formula; space group; case; theory; elastic strain energy [meV atom⁻¹]; mean biaxial stress (tension positive) [GPa]
Hg2ZnTe3; C2, monoclinic; (001) in-plane biaxial strain of +1%; GGA-PBE; 0.649; 0.353